Calculated properties

At the PBE level, KScZr2O6 (Amm2) shows a hole conductivity effective mass (directional harmonic mean) of 1.880 m_e.
According to rev-vdW-DF2, Sn2AsBr (Pmn21) ((010) in-plane biaxial strain of +2%, no out-of-plane cell relaxation) has a hole conductivity effective mass (directional harmonic mean) of 0.396 m_e, a strain energy of 3.933 meV per atom and a mean in-plane normal stress in the tension-positive convention of 1.077 GPa.
According to PBE+D3, chalcopyrite LiInTe2 has a hole conductivity effective mass (directional harmonic mean) of 0.354 m_e, a polycrystalline shear modulus in the Voigt-Reuss-Hill approximation of 13.25 GPa, an isotropic Young's modulus in the Voigt–Reuss–Hill (VRH) scheme of 34.97 GPa, an elastic tensor component C11 of 42.27 GPa and an elastic tensor component C12 of 25.57 GPa.
At the LAK level, Pb3Ti2SnO9 (Pm) (+2.25% biaxial strain in the (001) plane, other dimensions held) (remark: doubtful) shows a hole conductivity effective mass (directional harmonic mean) of 0.758 m_e.
According to PBE, InGaAl2Sb4 (P-4m2) (+1% uniaxial strain along [110]) (remark: doubtful: the gap is so narrow that the bands may be inverted) has a hole conductivity effective mass (directional harmonic mean) of 0.049 m_e.
According to LDA, CsAuF2 (R-3m) (remark: doubtful: it relaxed to a cell whose proportions differ from the given one's by over 8%) has a hole conductivity effective mass (directional harmonic mean) of 1.664 m_e.
According to PBE+D4, KAgCl2 (P-3m1) has a hole conductivity effective mass (directional harmonic mean) of 1.528 m_e.
According to TPSS, NaLaZr2O6 (P4/mmm) (remark: doubtful) has a hole conductivity effective mass (directional harmonic mean) of 1.681 m_e.
At the PBE+D3(BJ) level, high quartz (SiO2) (biaxial ε∥ = +2%, (11-20) plane) (remark: doubtful) shows a hole conductivity effective mass (directional harmonic mean) of 2.607 m_e.
According to PBEsol, La3Ti2N3O4 (I-4m2) (P = 8 GPa) has a hole conductivity effective mass (directional harmonic mean) of 0.557 m_e.
At the r²SCAN+rVV10 level, Sr2BiTaO6 (Pmm2) (remark: doubtful) shows a hole conductivity effective mass (directional harmonic mean) of 1.121 m_e.
According to PBE, Na5LiS6 (Amm2) (-1.5% biaxial strain in the (001) plane) has a hole conductivity effective mass (directional harmonic mean) of 0.968 m_e, a strain energy of 1.689 meV per atom and a mean in-plane normal stress in the tension-positive convention of -0.847 GPa.
At the LDA level, LiYPCl (R3m) (+2.25% biaxial strain in the (0001) plane) shows a hole conductivity effective mass (directional harmonic mean) of 2.727 m_e.
At the PBEsol level, InGaO3 II shows a hole conductivity effective mass (directional harmonic mean) of 1.561 m_e.
According to r2SCAN, GdScO3 (Pnma) (+1.6% uniaxial strain along [010], other dimensions held) has a hole conductivity effective mass (directional harmonic mean) of 1.082 m_e and a highest spin moment of any atom of 6.755 μ_B.
According to BLYP, BiScAl2O6 (I-42m) has a hole conductivity effective mass (directional harmonic mean) of 1.128 m_e.